Calculated properties

At the HSE06 hybrid DFT level, the (10-10) CoW surface (R-3m, rhombohedral) (5.4 Å slab) shows a density of states within about 0.2 eV of the Fermi level of 0.506 states/eV per atom, a spin polarisation near the Fermi level of -3.15 % and a largest spin moment on one atom of 2.068 μB.
According to HSE06 hybrid DFT, a (100)-oriented slab of AlZnAu2La (around 8 Å in thickness) has a density of states within about 0.2 eV of the Fermi level of 0.529 states/eV per atom.
At the r2SCAN+SOC level, the (10-11) CrTa12 surface (R-3m, rhombohedral) (4.6 Å slab) shows a density of states within about 0.2 eV of the Fermi level of 1.295 states/eV per atom.
At the optPBE-vdW level, the (100) Ti2HfGe2 surface (P4/mbm, tetragonal) (10.4 Å slab) shows a density of states within about 0.2 eV of the Fermi level of 1.046 states/eV per atom.
According to HSE06 hybrid DFT, the (100) surface of Rh3Cu7 (C2/m) (12.9 Å film) (remark: doubtful) has a density of states within about 0.2 eV of the Fermi level of 0.602 states/eV per atom.
At the r2SCAN+D3(BJ)-ATM level, the (001) surface of Ti3B3N (Cmcm) (6.0 Å film) shows a density of states within about 0.2 eV of the Fermi level of 0.433 states/eV per atom.
At the vdW-DF-C09 level, the (10-10) surface of ScZn2 (P63/mmc) (13.5 Å film) shows a density of states within about 0.2 eV of the Fermi level of 0.915 states/eV per atom.
At the HISS level, the (11-20) AgPt3 surface (R-3m, rhombohedral) (6.9 Å slab) shows a density of states within about 0.2 eV of the Fermi level of 0.395 states/eV per atom.